DFT results

CuIn [P6/mmm, hexagonal], (0001) facet, top layer half a plane of In, then Cu3In; r2SCAN; outward relaxation of surface In atoms relative to the slab center -0.03 Å
MgP2 [P43212, tetragonal], C on the P site (C(P)), 8b site (0.02, 0.02, 0.63), under growth conditions most favorable to the defect; r²SCAN with HSE06 band edges; formation energy with the Fermi level at midgap 2.39 eV
YSc2Mg6 [P6/mmm, hexagonal], (10-10) facet, top layer ScMg2, then YMg2; r2SCAN; outward relaxation of surface Sc atoms relative to the slab center -0.17 Å; outward relaxation of surface Mg atoms relative to the slab center 0.07 Å
BiMnO3 [Pnma]; r2SCAN; magnetization M 0.80 μB/atom [observed: BiMnO3 (monoclinic perovskite, C2/c): saturation moment per atom = 0.72 μB]
Ag2Ga2TeS3 [C2], Ga vacancy; r²SCAN with HSE06 band edges; number of unpaired electrons (q = +1) 0.00; number of unpaired electrons (q = 0) 1; number of unpaired electrons (q = -1) 0.00; number of unpaired electrons (q = -2) 1; number of unpaired electrons (q = -3) 0.00
AgInSe2 [R-3m, rhombohedral], interstitial Ag (Ag(i)) diffusion, path: the easiest that leads in all three directions; r²SCAN on a learned potential's paths; energy barrier for 3D migration 1.38 eV
ZnInGeAs3 [Cm, monoclinic], Ge-on-In antisite defect (Ge(In)), at the allowed chemical potentials that minimize its formation energy; r²SCAN+rVV10 with HSE06 band edges; defect formation energy ΔHD,q (q = +1, EF = EV) -0.05 eV; defect formation energy ΔHD,q (q = 0, EF = EV) 0.25 eV
ordered Ga0.75Al0.25N [Pm, monoclinic], (0 1 0) facet, top layer GaAlN2, then Ga2N2, from the bulk band edges; HSE06; electron affinity 2.72 eV
ordered In0.75Ga0.25N [Cm, monoclinic], Sn on the In site (Sn(In)), 2a site at x = 0.49, y = 0, z = 0.49, in equilibrium with the competing phases the host would decompose into; r²SCAN with HSE06 band edges (remark: further charges may be stable; Its formation energy is below zero at every Fermi level, so either the crystal takes up this defect in bulk, or a competing phase that would limit it isn't listed); defect formation energy ΔHD,q (q = +1, EF = EV) -1.46 eV; defect formation energy ΔHD,q (q = 0, EF = EV) -0.46 eV
Zn2(TeO3)Br2 [Pccn], Zn migration by the vacancy mechanism, charge: 2, path: the easiest; HSE06 on a learned potential's paths; diffusion energy barrier 0.63 eV
SrCuSb [P63/mmc, hexagonal], Cu interstitial (Cu(i)), at the allowed chemical potentials that minimize its formation energy; r²SCAN+rVV10 with HSE06 band edges; formation energy with the Fermi level at midgap 2.15 eV
Ti6O [P-31m, trigonal], (0001) facet, top layer half a plane of O, then 3 Ti; r2SCAN; isotropic surface stress f (tensile positive) 0.7 N/m